{"formula": "CrB-type VB", "xc": "TASK", "remark": "not checked against measurements", "ballistic conductance per unit area across the (001) plane [×10¹⁵ S/m²]": 0.603, "ballistic conductance per unit area across the (100) plane [×10¹⁵ S/m²]": 0.469, "ballistic conductance per unit area across the (010) plane [×10¹⁵ S/m²]": 0.594, "ballistic conductance per unit area across the (110) plane [×10¹⁵ S/m²]": 0.487, "ballistic conductance per unit area across the (101) plane [×10¹⁵ S/m²]": 0.533, "ballistic conductance per unit area across the (011) plane [×10¹⁵ S/m²]": 0.604}
{"formula": "α-quartz SiO2", "sg": "P3221", "case": "Ge on Si's site, charge -1, spin 1/2, about C1 symmetry", "xc": "PBEsol on HSE06 geometries", "remark": "a lower, rearranged state exists", "summed spin population Σρ(Ge) [electrons]": 0.41, "summed spin population Σρ(O) [electrons]": 0.55, "summed spin population Σρ(Si) [electrons]": 0.03}
{"formula": "GaN", "sg": "P63mc", "case": "Si on Ga's site at the extrinsic stacking fault on (0001), charge +1", "xc": "r2SCAN", "Q_Bader(Si), site nearest the fault plane [e]": 3.13, "dNN(Si), site closest to fault plane [Å]": 1.782, "silicon Bader net charge away from the fault (bulk-like site) [e]": 3.14, "nearest-neighbor distance of Si far from the fault [Å]": 1.783}
{"formula": "the reaction CH3N(CH)CH3* → N(CH3)2* + CH* on Al-terminated Al3Ti(110)", "xc": "RPBE//rev-vdW-DF2", "ETS − EIS, with the adsorbed reactant as initial state [eV]": 0.56}
{"formula": "Pca2₁ Hf0.5Zr0.5O2", "case": "(111) film at +2% biaxial strain, one quasi-random Hf16Zr16O64 cell, single domain, axis 1 the long one and 3 along the polarization as counted from fluorite", "xc": "r2SCAN", "remark": "not checked against measurements", "elastic tensor component C44 [GPa]": 84, "elastic tensor component C55 [GPa]": 65, "elastic tensor component C66 [GPa]": 110}
{"formula": "the reaction TiBr4* + SiH3* → TiBr3* + SiH3Br* on Si-terminated C54-TiSi2(111)", "xc": "r2SCAN+rVV10//rev-vdW-DF2", "remark": "the same calculation in rev-vdW-DF2 missed its lab check", "activation barrier from reactants adsorbed at infinite separation [eV]": 0.53}
{"formula": "gas-phase reaction YCl2(NEtMe) → YCl2 + NEtMe", "xc": "PBE0-D3(BJ)", "remark": "not checked against measurements", "enthalpy of bond dissociation at 298 K [kJ/mol]": 355.9, "entropy of reaction at 298 K and 1 bar [J/(mol K)]": 184}
{"formula": "hydrogen interstitial near the heterointerface of an amorphous HfO2 film on amorphous SiO2", "case": "2.5 Å into the amorphous SiO2 from interface 2, bonded to 1 O at charge +1, bonded to 1 Si at charge -1", "xc": "r2SCAN", "remark": "one site in one model; shallow levels aren't counted; includes a wider rearrangement of the stack", "stable charge state at the a-HfO2 VBM [e]": 1, "stable charge state at the CBM of amorphous HfO2 [e]": -1}
{"formula": "gas-phase dissociative ionization e⁻ + RhCp(CO)(PH3) → Rh(CO)(PH3) + Cp⁺ + 2 e⁻", "xc": "PBE0-D3(BJ)//ωB97X-D3(BJ)", "remark": "not checked against measurements", "thermochemical threshold at 0 K [eV]": 11.77}
{"formula": "β-Si3N4", "case": "silicon–nitrogen divacancy, charge 0, spin 1/2, on the N site with 3 Si at a mean 1.73 Å, about Cs symmetry, nucleus: Si with 4 N at 1.73 to 1.74 Å, 4.04 Å from the atom with the most spin, mean of 2 alike", "xc": "r2SCAN on HSE06 geometries", "N↑ − N↓ in the atom's Voronoi cell [electrons]": 0.003}
{"formula": "tetragonal (P42/nmc) ZrO2 with Al on 12.5% of the cation sites and compensating vacancies on 3.12% of the O sites", "case": "stress-free, one quasi-random Zr28Al4O62 cell", "xc": "PBEsol", "remark": "the same calculation in r2SCAN+rVV10 missed its lab check; the tetragonal cell is distorted, and is tetragonal only on average", "mean static dielectric constant at fixed strain": 28.1, "lowest eigenvalue of the clamped static dielectric tensor": 23.4, "middle eigenvalue of the static dielectric tensor at fixed strain": 28.9, "largest principal static dielectric constant at fixed strain": 31.9}
{"formula": "amorphous InGaZnO4 of low density (5.53 g/cm³)", "case": "O atom (of a hydroxyl; neighbours Ga at 1.88 Å (which has 4 O), In at 2.18 Å (5 O); H at 0.988 Å; 0.99 Å from the defect) at interstitial H (charge +1; as a hydroxyl; nearest metals Ga at 2.3 Å, In at 2.8 Å, In at 2.9 Å, In at 3.2 Å and In at 3.3 Å), 1 eV broadening, energy scale calibrated to ZnO's measured peak", "xc": "r2SCAN with a full core hole", "remark": "not checked against measurements; a learned potential made the glass", "σ_peak (O K-edge absorption, 1st of 4 peaks) [Mb]": 0.84, "cross section at the 2nd of 4 maxima in the O K-edge NEXAFS [Mb]": 1.19, "peak absorption cross section σ_peak at the oxygen K edge (3rd peak out of 4) [Mb]": 1.25, "O K-edge NEXAFS peak height (absolute cross section, 4th of 4 peaks) [Mb]": 0.83}
{"formula": "CF(ads) on TiN(111) with NH termination, one NH on every next nitrogen lattice site", "case": "coverage 1.08 per nm², reacted: split into CHN (with NH from the surface, unbound) and F (on Ti), 1 C-F bond opened", "xc": "r2SCAN+rVV10", "remark": "not checked against measurements; an idealized termination; other products may be lower", "reactive adsorption energy from the gas (negative if exothermic) [eV]": -4.18}
{"formula": "zinc-blende CdS", "sg": "F-43m", "case": "interstitial H", "xc": "DD-RSH-CAM", "remark": "this method missed its lab check", "most positive stable charge state [e]": 1, "minimum stable charge q_min [e]": -1}
{"formula": "(10-10) face of AlN whose topmost Al atoms each carry one NH2 and whose topmost N atoms each carry one H", "case": "band of the Al-N stretch of NH2 bonded to Al and Hf (one mode per cell) at the reacting site after the step N-H* + Hf(NEtMe)4 → N-Hf(NEtMe)3* + HNEtMe, 0.9 nm² cell", "xc": "PBEsol", "remark": "the product may have lower forms", "⟨d⟩ of the stretching bonds [Å]": 1.886}
{"formula": "the reaction cyclo[C(O)CCHCHCH]* → CHCHCHCCO* on Cu(111)", "xc": "RPBE//rev-vdW-DF2", "ETS − EIS, with the adsorbed reactant as initial state [eV]": 1.24}
{"formula": "C dangling bond (three Si back bonds) near the interface of SiO2 with the polar faces of 4H-SiC", "case": "0.8 Å into the 4H-SiC from interface 2, the C face, (000-1), of 4H-SiC against SiO2, total charge +1, reaction: C-H + H in a bond of the channel → bare C + H2", "xc": "HSE06", "remark": "one path at one site in one model; an end point may not be fully relaxed; more than one step, with one saddle converged; this method missed its lab check", "energy of the transition state relative to the neutral dangling bond alone, H2 in the gas and a hole at the valence edge of 4H-SiC [eV]": 0.57}
{"formula": "sublimation 1/2 Al2(C8H15N2)2(Et)4(s) → AlC12H25N2(g) (C8H15N2 has SMILES CCC(C)N=C1CCC[N-]1)", "case": "molecular crystal, space group P21/c, 2 formula units per primitive cell", "xc": "PBE0-D4//rev-vdW-DF2", "remark": "the same calculation in rev-vdW-DF2 missed its lab check on differences between like compounds", "electronic sublimation energy (no vibrational corrections) [kJ/mol]": 125.9, "heat of sublimation at 298 K (approximated as static energy − 2RT) [kJ/mol]": 121.0}
{"formula": "gas-phase reaction between MoF5 and SiH2 yielding the insertion product Mo(SiH2F)F4", "xc": "ωB97X-D3(BJ)", "ΔS_rxn at 298 K and 1 bar [J/(mol K)]": -147.7, "zero-point energy difference (products minus reactants) [kJ/mol]": 16.7}
{"formula": "Co(cyclo[C(CHCH3)CHCHCHCH])(EtCp) adsorbed on Si-terminated CoSi2(111)", "xc": "rev-vdW-DF2", "net Bader charge of the adsorbate [e]": -0.05, "ΔΦ upon adsorption (1 adsorbate per 1.49 nm²) [eV]": -1.87, "highest unscaled harmonic adsorbate frequency ω_max [1/cm]": 3154}
{"formula": "Mo(C6H6)(NH3)_ads → Mo(NH3)_ads + C6H6_ads on Mo2N(001) (β phase, Mo/N surface termination)", "xc": "optB88-vdW//rev-vdW-DF2", "remark": "the same calculation in rev-vdW-DF2 missed its lab check; close to its periodic image, so may depend on the cell's size", "ETS − EIS, with the adsorbed reactant as initial state [eV]": 0.68}
{"formula": "Si3N4/Si(111)", "case": "Si atom (bonded to 1 H at 1.48 Å and 3 N at 1.70 to 1.74 Å; 5.1 Å into the amorphous Si3N4 from the interface) in a stack", "xc": "PBEsol ΔSCF on HSE06 geometries", "remark": "atoms' shifts narrowly missed their lab check; one small model of the interface; the frozen core made Si's shifts 12% too large in test molecules; includes this model's interface dipole", "silicon 2p binding energy minus its average over the interior of the Si layer [eV]": 1.78, "initial-state contribution to the Si 2p core-level shift relative to the mean line inside the Si [eV]": 0.58, "Si 2p final-state shift vs. the mean BE inside the Si layer [eV]": 1.20}
{"formula": "Al(N(CH3)2)* + H* → Al* + HN(CH3)2* on Al/Sc-terminated Al3Sc(111)", "xc": "optB88-vdW//rev-vdW-DF2", "remark": "the same calculation in rev-vdW-DF2 missed its lab check; the saddle is only one stage's, and another may be higher; a lower path, on which other bonds change too, may exist; DFT didn't follow the whole path", "activation barrier from reactants adsorbed at infinite separation [eV]": 1.48}
{"formula": "fluorine-on-oxygen substitutional defect in amorphous indium-gallium-zinc oxide (In:Ga:Zn molar ratio of 1:4:1)", "case": "at an O site originally bonded to Ga at 1.83 Å, Ga at 1.87 Å, Ga at 1.97 Å", "xc": "DD-PBE0", "remark": "a learned potential made the glass; not checked against measurements; one site in one model; the ion has left its site, so it's more like an interstitial near a neutral vacancy", "(+/−) transition level below the conduction band [eV]": 0.04}